First-principles data

According to r2SCAN, As in Si(001) at −3.5% strain under H at Δμ = −0.3 eV has a γ of 0.611 J/m2, a chemical potential Δμ at clearing of -1.03 eV, an average surface stress of 0.978 N/m, a distance to the nearest phase boundary of 0.19 eV and an E<sub>seg</sub> of -0.984 eV.